one helium atom on suspended defect-free monolayer 1H-TaS2, saddle-point configuration for penetration; rev-vdW-DF2; ΔE_def of the membrane: 0.73 eV; total magnetic moment μ_tot (spin contribution): 0.00 Bohr magnetons
cyclo[C(CF3)CHC(CF3)OSiHO]* on Ir(111); optB88-vdW//rev-vdW-DF2 (remark: the same calculation in rev-vdW-DF2 missed its lab check); formation energy against HF(g), CH4(g), H2O(g), SiH4(g) and H2(g): 5.39 eV
fluorinated monoclinic ZrO2(001) surface with 7.5 bridging F atoms per nm²; PBEsol ΔSCF on r2SCAN+rVV10 geometries (remark: its lab check passed, but had no case like this; its calibration, in a metal, may not carry over); Zr 3d5/2 binding energy (interior line, about 5 Å deep, referenced to the vacuum level, calibrated to one measured line): 187.36 eV
an As dangling bond (backed by three Ga) near the interface of HfO2 on GaAs(110), 1.3 Å into the GaAs from interface 1, the upper (110) face of GaAs against HfO2, total charge 0, reaction: As• + H2 → As-H + H; RPBE (remark: one path at one site in one model; the released atom ends up bonded, not free; an end point may not be fully relaxed; not checked against measurements); energy of the final state relative to the neutral passivated site alone and a free H atom: -0.67 eV
polar orthorhombic HfO2 (space group Pca2_1) with 3.12% of the cations replaced by Y and 3.12% by Nb, fully relaxed, one Hf30YNbO64 SQS, uniform switching through the tetragonal P4_2/nmc structure; GGA-PBEsol (remark: the same calculation in r2SCAN+rVV10 missed its lab check; real films switch at far lower fields); homogeneous-switching coercive field from the path's steepest slope, forward: 16.4 MV/cm; Ec (intrinsic, max. path slope, backward): 16.5 MV/cm
elemental silicon-I, substitutional Au atom neighboring a substitutional C atom (Au_{Si}–C_{Si}), charge -1, spin 1, about C3v symmetry, nucleus: Si with 4 Si at 2.35 to 2.37 Å, 3.82 Å from the atom with the most spin, mean of 6 alike; DD-PBE0 on HSE06 geometries; integrated spin magnetization in the atom's Voronoi volume: 0.044 electrons
indium gallium zinc oxide (P2/m), Sn dopant on an In site neighboring the O self-interstitial (Sn_{In}–O_{i}), Ga/Zn row ordering, q = +1, In site (neighbors: 6 O at 2.15–2.21 Å) plus O site (neighbors: 1 Ga at 1.94 Å, 3 In at 2.21–2.23 Å); r²SCAN; Bader atomic charge at a single O site (distance to defect centre: 1.0 Å): -0.71 e; Bader atomic charge at a single O site (distance to defect centre: 1.5 Å): -0.68 e; Bader atomic charge at a single O site (distance to defect centre: 2.1 Å): -1.28 e; Bader atomic charge at a single O site (distance to defect centre: 2.3 Å): -1.30 e; Bader atomic charge at a single In site (distance to defect centre: 2.6 Å): 1.95 e; mean Bader charge on 2 O atoms at 2.7 Å from the defect centre: -1.29 e
hcp-Ru(0001) slab with one N atom adsorbed per supercell, periodic surface cell of 101 Å²; r²SCAN; d(Ru–N), mean over bonds between added atoms and substrate: 1.92 Å
clean copper (111) versus OH-terminated amorphous HfO2 (6.7 OH/nm²), initial uptake of methoxo(methyl)bis(methylcyclopentadienyl)hafnium after the inhibitor butanethiol (100 Pa; a layer with a one-molecule gap in each cell wherever it stays), precursor partial pressure 10 Pa; transition-state theory on rev-vdW-DF2//r2SCAN+rVV10 (no better than guessing on published processes) (remark: this method missed its lab check on sticking probabilities; first steps on ideal surfaces, not a film's selectivity; one patch of a glass that a learned potential made; this approach missed its lab check on selectivity; uptake on Cu(111) is rough; uptake on HfO2 may be too low); log10(R_Cu(111)/R_HfO2) for uptake at 150 °C: -31.4; log10(R_Cu(111)/R_HfO2) for uptake at 250 °C: -25.8
the reaction COH* → OH* + C* on Rh(111); RPBE//rev-vdW-DF2; activation energy from the adsorbed reactant: 1.79 eV
polar orthorhombic (Pca21) HfO2 with Ce on 12.5% of the cation sites, with the dopants filling adjacent cation planes in turn, normal to the polar phase's b axis, stress-free, Hf28Ce4O64 cell, uniform polarization reversal through the tetragonal structure; HSE06 on r2SCAN+rVV10 geometries (remark: not checked against measurements); ferroelectric switching energy barrier: 53.4 meV per formula unit
amorphous Al2SiO5, reaction Si-O + HF → Si-F + H-O of one molecule with one Si-O bond, at one 1.7 Å bond picked as typical, with the attacked Si bonded to 4 O, and the leaving O to 2 Si and 1 Al at angles of 92° and 139° to the bond; PBE0-D3(BJ) on r2SCAN+rVV10 geometries (remark: the same calculation in r2SCAN+rVV10 missed its lab check on reaction energies; a learned potential made the glass; other bonds change too; the search is unsure in glasses with a metal; includes a lasting rearrangement of the glass); reaction energy relative to the gas-phase molecule and the pristine glass (negative = exothermic): -0.04 eV